PBE run on AlCdInO4 (space group R3m, no. 160), Ga atom occupying an Al lattice site, substitution level 1/4 finished: lattice parameter along the a axis = 3.369 Å, cell length c = 27.26 Å, average bond length at the dopant site (5 nearest neighbors) = 1.983 Å, per-atom volume change ΔV/V0 = 1.105 %
r²SCAN run on TiHfCN (space group P4mm), O substituting for N (next to 1 Hf and 5 Ti), 1 in 8 finished: lattice parameter along the a axis = 3.156 Å, cell length c = 8.864 Å, average bond length at the dopant site (6 nearest neighbors) = 2.286 Å, per-atom volume change ΔV/V0 = 0.175 %
PBEsol run on rock-salt ILi finished: lattice parameter along the a axis = 5.902 Å, density = 4.323 g/cc, ⟨dNN⟩ = 2.951 Å, shortest interatomic distance = 2.951 Å [experimental value: a = 6 Å (rock salt, X-ray diffraction), density = 4.06 g/cm³ (298 K)]
r²SCAN run on Pd5Sr (space group P6/mmm, no. 191), Ba atom occupying a Sr lattice site, substitution level 1/6 finished: lattice parameter along the a axis = 5.438 Å, cell length c = 4.393 Å, average bond length at the dopant site (18 nearest neighbors) = 3.398 Å, per-atom volume change ΔV/V0 = 0.657 %
PBEsol run on AlCu2InO4 (space group P-3m1, no. 164), Mg atom occupying a Cu lattice site, substitution level 1/8 finished: lattice parameter along the a axis = 3.066 Å, cell length c = 11.63 Å, average bond length at the dopant site (2 nearest neighbors) = 1.903 Å, per-atom volume change ΔV/V0 = 1.212 %
r²SCAN run on Ba2O6SnZr (space group P4/mmm, no. 123), N atom occupying an O lattice site (next to 2 Sn), 8.33% N substitution finished: lattice parameter along the a axis = 5.903 Å, cell length c = 4.205 Å, average bond length at the dopant site (2 nearest neighbors) = 2.120 Å, per-atom volume change ΔV/V0 = 1.048 %
PBE run on MgS (space group F-43m) finished: lattice parameter along the a axis = 5.692 Å, density = 2.030 g/cc, ⟨dNN⟩ = 2.465 Å, average distance between Mg and its 4 nearest neighbours = 2.465 Å [experimental value: a = 5.62 Å (zincblende); MgS (Fm-3m): density = 2.7 g/cm³]
PBEsol run on NaLiPd6 (space group C2/m), Pt substituting for Pd (next to 3 Li, 1 Na and 8 Pd), under +2% of biaxial strain in the (001) plane ({101} on the underlying tetragonal axes), 8.33% Pt finished: lattice parameter along the a axis = 8.940 Å, b-axis lattice constant = 3.932 Å, cell length c = 7.537 Å, average bond length at the dopant site (12 nearest neighbors) = 2.740 Å, per-atom volume change ΔV/V0 = 0.198 %
PBE run on CHfN2Ti2 (space group P3m1, no. 156) finished: lattice parameter along the a axis = 3.112 Å, cell length c = 7.563 Å
PBEsol run on AsK3 (space group P63/mmc, no. 194), Ca atom occupying a K lattice site (11-fold site), 16.7% Ca substitution finished: lattice parameter along the a axis = 5.668 Å, cell length c = 10.17 Å, average bond length at the dopant site (11 nearest neighbors) = 3.622 Å, per-atom volume change ΔV/V0 = -1.630 %
PBEsol run on Ge2Si3Sn (space group P3m1, no. 156), Pb atom occupying a Sn lattice site (next to 3 Ge and 1 Si), 16.7% Pb substitution finished: lattice parameter along the a axis = 4.033 Å, cell length c = 19.82 Å, average bond length at the dopant site (4 nearest neighbors) = 2.614 Å, per-atom volume change ΔV/V0 = 0.458 %
r²SCAN run on In3NPAs (space group P3m1), O substituting for N, 11.1% O finished: lattice parameter along the a axis = 4.043 Å, cell length c = 9.852 Å, average bond length at the dopant site (4 nearest neighbors) = 2.534 Å, per-atom volume change ΔV/V0 = 1.414 %
PBE run on AlN3Sc2 (space group Immm, no. 71) finished: lattice parameter along the a axis = 3.085 Å, b-axis lattice constant = 4.466 Å, cell length c = 9.237 Å, density = 4.147 g/cc, ⟨dNN⟩ = 2.141 Å, shortest interatomic distance = 2.106 Å
PBE run on Ge5Si4Sn (space group Imm2, no. 44) finished: lattice parameter along the a axis = 4.043 Å, b-axis lattice constant = 20.24 Å, cell length c = 5.725 Å, density = 4.212 g/cc, ⟨dNN⟩ = 2.448 Å, average distance between Ge and its 4 nearest neighbours = 2.481 Å
PBEsol run on Al3In5N8 (space group Cm, no. 8) finished: lattice parameter along the a axis = 12.45 Å, b-axis lattice constant = 3.352 Å, cell length c = 11.68 Å
PBEsol run on Ag5O6I (space group R-3c), Zn substituting for Ag (9-fold site), 1 in 10 finished: lattice parameter along the a axis = 5.655 Å, cell length c = 34.07 Å, average bond length at the dopant site (9 nearest neighbors) = 2.542 Å, per-atom volume change ΔV/V0 = -1.505 %
LDA run on As4La3Y (space group I4/mmm, no. 139), Hf atom occupying an Y lattice site, substitution level 1/4 finished: lattice parameter along the a axis = 5.966 Å, cell length c = 11.89 Å, average bond length at the dopant site (6 nearest neighbors) = 2.824 Å, per-atom volume change ΔV/V0 = -1.360 %
PBE+D3(BJ) run on MoS3TeV (space group Pm, no. 6) finished: lattice parameter along the a axis = 5.597 Å, b-axis lattice constant = 3.212 Å, cell length c = 12.39 Å, density = 5.524 g/cc, ⟨dNN⟩ = 2.406 Å, conventional unit-cell parameter β = 90.69 °
PBE run on Ba2O6SnTi (space group Pmm2, no. 25), Fe atom occupying a Ti lattice site, substitution level 1/4 finished: lattice parameter along the a axis = 4.153 Å, b-axis lattice constant = 8.102 Å, cell length c = 4.156 Å, average bond length at the dopant site (5 nearest neighbors) = 1.965 Å, per-atom volume change ΔV/V0 = 0.296 %
PBE+D3(BJ) run on In2SSe (space group P3m1, no. 156) finished: lattice parameter along the a axis = 3.956 Å, cell length c = 16.28 Å
PBE run on LaOPZn (space group Pmmn, no. 59), with +0.5% equibiaxial strain parallel to (100) in the ordered crystal's frame finished: lattice parameter along the a axis = 4.036 Å, b-axis lattice constant = 4.066 Å, cell length c = 8.996 Å
PBE run on Si7Sn (space group P-4m2, no. 115) finished: lattice parameter along the a axis = 3.964 Å, cell length c = 11.25 Å
PBEsol run on elpasolite Cl6Cs2LaNa, Ca atom occupying a Na lattice site, substitution level 1/4 finished: lattice parameter along the a axis = 10.91 Å, average bond length at the dopant site (6 nearest neighbors) = 2.677 Å, per-atom volume change ΔV/V0 = 0.101 %
PBE run on AgNaO (space group F-43m, no. 216) finished: lattice parameter along the a axis = 5.705 Å, density = 5.252 g/cc, ⟨dNN⟩ = 2.471 Å, shortest interatomic distance = 2.471 Å